Formula	Space group	Theory	Result
La2Pd6As	C2/m	r2SCAN meta-GGA	occupation n_5d per La atom 2.0; band center ε_5d − E_F of occupied La states -2.91 eV; occupation n_4f per La atom 0.2; band center ε_4f − E_F of occupied La states -2.39 eV; occupation n_4d per Pd atom 9.2; band center ε_4d − E_F of occupied Pd states -3.03 eV
Ag2Ga10Sn	Fmmm, no. 69	r2SCAN meta-GGA	nearest-neighbour Ga–Ga distance 2.54 Å; nearest-neighbour Ag–Ag distance 2.67 Å; d_NN(Ag–Sn) 3.22 Å
Na2BiPuS4	P2/m, no. 10	r2SCAN meta-GGA	average Bader volume of Na 9.6 Å3; average Bader volume of Bi 21.8 Å3; average Bader volume of Pu 20.5 Å3; average Bader volume of S 32.5 Å3
Y2Ti4O11	C2/c, no. 15	r2SCAN meta-GGA	V_zz(Y) -4.00 ×10²¹ V/m²; η_Q(Y) 0.80
Cs3Hg2SnBr9	P-3m1, no. 164	r2SCAN+rVV10	volume per atom 35 Å^3/atom
CaPtAuGe2	P4/nmm, no. 129	r2SCAN meta-GGA	free-carrier plasma frequency 5.29 eV; root-mean-square Fermi velocity 7.30 ×10⁵ m/s; electrical resistivity times electron MFP 13.5 ×10⁻¹⁶ Ω m²; ω_p,min 4.41 eV; largest principal value of ω_p 5.68 eV; resistivity × MFP along the best axis 11.8 ×10⁻¹⁶ Ω m²
Hf2IrGa	P21/m, no. 11	r2SCAN meta-GGA	density of states at the Fermi level 0.37 per eV per atom
Ag2Pt2O7	Fd-3m, no. 227	HSE06 hybrid DFT	magnitude of the largest O magnetic moment within atomic spheres 0.25 μB; magnitude of the largest Pt magnetic moment within atomic spheres 0.20 μB; magnitude of the largest Ag magnetic moment within atomic spheres 0.11 μB